DFT results

Mg3CdO4 (Pm-3m); PBE+D3; ΘD (elastic) 633.8 K
In₂Ni (101) surface (#140), thickness t = 4.2 Å; PBEsol; work function Φ 3.98 eV
Al₂GaP₃ (11-20) surface (#156), thickness t = 7.7 Å; revPBE (remark: doubtful: it includes the strain energy of another functional's geometry); γ_surf 0.77 J m-2
vanadium aluminum carbide MAX phase (#194), neutral vanadium vacancy, 32-site supercell; r²SCAN; near-Fermi-level density of states (DOS, window half-width ≈ 0.4 eV) 0.525 states/eV per atom
STeW (#187), bismuth incorporated on the tellurium sublattice, 1 out of 8; PBE+D3(BJ); calculated energy separation between the highest filled and lowest empty states 0.000 eV
COZr₂ (#123), neutral zirconium vacancy (next to 4 C and 2 O), 32-atom simulation cell, with respect to the elemental phases; PBEsol; E_f 4.53 eV
MnNiO₂ (110) surface (#123), thickness t = 6.5 Å; rigid-ion Morse (force field) (remark: not the ground state); γ_surf 0.97 J m-2
CaLiMg₂ (110) surface (#123), thickness t = 7.7 Å; PBE (remark: doubtful); near-Fermi-level density of states (DOS, window half-width ≈ 0.2 eV) 0.884 states/eV per atom